DFT results

GGA-PBEsol gives Al substituting for Ge in GeSi7 [R3m] (1 in 4) a calculated HOMO-LUMO gap of 0.000 eV.

DFT-LDA gives a P(S) center (site 1 of 5) in Zn6S5Se [P3m1, #156] (6.67% P doping) a calculated HOMO-LUMO gap of 0.000 eV.

GGA-PBEsol gives a neutral V(As) center in arsenopyrite (FeAsS) (36-atom simulation cell) (remark: doubtful: the moment doesn't fit the electron count, so bands are partly filled on this k-mesh) a calculated HOMO-LUMO gap of 0.000 eV.

DFT-LDA predicts that a neutral N(i) center in B1 GaN (32-atom simulation cell) (remark: doubtful: the moment doesn't fit the electron count, so bands are partly filled on this k-mesh) has a calculated HOMO-LUMO gap of 0.000 eV.

optB88-vdW gives lead cadmium telluride (Pb3Cd2Te5) [C2/m, #12] a calculated HOMO-LUMO gap of 0.039 eV.

GGA-PBEsol predicts that a neutral N(i) center in yttrium scandium nitride (YSc4N5) [R-3m, #166] (30-atom simulation cell) has a calculated HOMO-LUMO gap of 0.000 eV.

HSE predicts that a neutral H(i) center in ordered Mg2Hf0.5Ti0.5O4 [C2/m, #12] (28-atom simulation cell) has a calculated HOMO-LUMO gap of 0.000 eV.

GGA-PBEsol gives a neutral As-on-Al antisite (site 2 of 2) in GaAl2As3 [P3m1] (24-atom cell) a calculated HOMO-LUMO gap of 0.000 eV.